A Cd-on-Ga substitution adjacent to a Cd-on-Ga substitution (Cd(Ga)–Cd(Ga)) in GaN (in its lowest form at each charge) was studied in DD-r2SCAN (remark: the spin is unsure; not checked against measurements), where its lowest principal value of the elastic dipole tensor for q = +1, EF = E_VBM (positive = expansive) equals 19.1 eV, its intermediate principal component of the defect elastic dipole in charge state +1, Fermi energy at the valence-band maximum, positive for a defect that expands the host equals 20.5 eV and its maximum principal elastic dipole, charge +1, EF − E_VBM = 0 (positive for expansion) equals 28.8 eV.
the entrance-channel complex of the gas-phase WH3(O)Cl + AlH3 → WH4(O) + AlH2Cl exchange reaction (singlet) was studied in ωB97M-V//ωB97X-D3(BJ) (ωB97X-V for some structures) (remark: not checked against measurements), where its H_rel (298 K, separated reactants as zero) equals -121.0 kJ mol⁻¹.